Computed values

Crystal  System  Functional  Remark  Result
Ir(CH2CHCH2)(CO)3 adsorbed on Ir(111) already carrying 5.6 NH adsorbates per square nanometre  lateral cell area: 1.61 nm²  optB88-vdW//rev-vdW-DF2  the same calculation in rev-vdW-DF2 missed its lab check on clean surfaces; a bond is so stretched that an adsorbate may be little more than its pieces; a ligand is bound by another atom than usual; the layer rearranges into a higher form than its reference, and a lower one may exist; an adsorbed state may be short-lived; the layer has a lower arrangement that the search missed; the search may have missed a lower arrangement of the layer  energy of adsorption (negative = exothermic) -2.73 eV
Rh(MeCp)(chd) adsorbed on Rh(111) precovered with 7.6 O per nm²  1.57 nm² cell, chd: 1,3-cyclohexadiene  RPBE//rev-vdW-DF2  the same calculation in rev-vdW-DF2 missed its lab check on clean surfaces; includes a transfer of charge that depends on the cell, and is probably overstated; the layer has a lower arrangement that the search missed; the search may have missed a lower arrangement of the layer  energy of adsorption (negative = exothermic) 0.09 eV
CH3CH(CH3)OH on Mo(110) with 5.3 preadsorbed I atoms per nm²  lateral cell area: 1.12 nm²  RPBE//rev-vdW-DF2  the same calculation in rev-vdW-DF2 missed its lab check on clean surfaces  energy of adsorption (negative = exothermic) 0.43 eV; ΔΔE_ads vs. clean surface (positive = weaker binding) 0.56 eV
adsorbed SiI3CH2CHCH2 on Co/Si-terminated CoSi2(110)  -  r2SCAN+rVV10//rev-vdW-DF2  the same calculation in rev-vdW-DF2 missed its lab check  energy of adsorption (negative = exothermic) -2.01 eV; formation energy referenced to gas-phase CH4, SiH4, HI and H2 -0.93 eV
AcOH adsorbed on the bare TiC(100) surface  0.82 intact molecules per nm²  rev-vdW-DF2  the same calculation in r2SCAN+rVV10 missed its lab check  adsorption energy, defined as E(adsorbate/surface) − E(surface) − E(free adsorbate) -0.98 eV
Al(CH3)2Cl adsorbed on Al-terminated D023-ZrAl3(110)  -  r2SCAN+rVV10//rev-vdW-DF2  the same calculation in rev-vdW-DF2 missed its lab check; some starts fell apart, so it may be short-lived  energy of adsorption (negative = exothermic) -1.62 eV; formation energy referenced to solid Al and gas-phase CH4, HCl and H2 -1.39 eV
Al(EtCp) adsorbed on Al-terminated Ni2Al3(10-11)  -  RPBE//rev-vdW-DF2  the same calculation in rev-vdW-DF2 missed its lab check  energy of adsorption (negative = exothermic) -1.26 eV; E_form (ref. Al(s), CH4(g), H2(g)) 7.45 eV
SiH2I2 adsorbed on Si-terminated tetragonal WSi2(112) precovered with 18.5 W per nm²  1.24 nm² cell  r2SCAN+rVV10//rev-vdW-DF2  the same calculation in rev-vdW-DF2 missed its lab check on clean surfaces; an adsorbed state may be short-lived; it may split as it lands; the layer is metastable  energy of adsorption (negative = exothermic) -2.28 eV
adsorbed I atom on the Si-terminated (011) surface of PtSi (cell axes b < a < c) carrying 15.8 preadsorbed Si per nm²  lateral cell area: 1.58 nm²  r2SCAN+rVV10//rev-vdW-DF2  the same calculation in rev-vdW-DF2 missed its lab check on clean surfaces; the surface itself rearranges; the layer rearranges into a lower form than its reference; the search may have missed a lower arrangement of the layer  energy of adsorption (negative = exothermic) -2.69 eV; ΔΔE_ads vs. clean surface (positive = weaker binding) 0.19 eV
H2 adsorbed on silicon-terminated IrSi(011) (lattice axes b < a < c) with a precoverage of 8.9 Cl per nm²  lateral cell area: 1.57 nm²  optB88-vdW//rev-vdW-DF2  the same calculation in rev-vdW-DF2 missed its lab check on clean surfaces  energy of adsorption (negative = exothermic) 0.00 eV
Al(hfac)(CH3)2 adsorbed on Al/Cu-terminated η2-CuAl(001) (axes b < c < a)  hfac: hexafluoroacetylacetonate  rev-vdW-DF2  this method missed its lab check  energy of adsorption (negative = exothermic) -2.78 eV; formation energy E_f with respect to solid aluminum and gaseous CH4, H2O, HF and H2 6.38 eV
CH3OH adsorbed on Ru(0001) precovered with 1.3 cod per nm²  1.59 nm² cell, cod: 1,5-cyclooctadiene  r2SCAN+rVV10//rev-vdW-DF2  the same calculation in rev-vdW-DF2 missed its lab check on clean surfaces  energy of adsorption (negative = exothermic) -0.74 eV
SiF4 on clean GaN(10-10)  1.01 intact molecules per nm²  HSE06-D3//r2SCAN+rVV10  not checked against measurements; partly dissociated, with a bond stretched by over 18%  adsorption energy, defined as E(adsorbate/surface) − E(surface) − E(free adsorbate) -2.45 eV
NiCp(NO) adsorbed on Ni-terminated δ-Ni2Si(100) (axes b < a < c) precovered with 13.4 Si per nm²  1.05 nm² cell  rev-vdW-DF2  this method missed its lab check on clean surfaces; an adsorbed state may be short-lived  energy of adsorption (negative = exothermic) -2.79 eV
SiH2(NEt2)2 adsorbed on 4H-SiC(0001), with one H on each top Si atom  0.64 intact molecules per nm²  RPBE-D3//r2SCAN+rVV10  not checked against measurements  adsorption energy, defined as E(adsorbate/surface) − E(surface) − E(free adsorbate) -0.52 eV
RuO4 adsorbed on the clean Al(111) surface  0.91 intact molecules per nm²  vdW-DF2  the same calculation in r2SCAN+rVV10 missed its lab check; the slab relaxes otherwise than in r2SCAN+rVV10; at best metastable, as a reacted form is lower in r2SCAN+rVV10  adsorption energy, defined as E(adsorbate/surface) − E(surface) − E(free adsorbate) -5.39 eV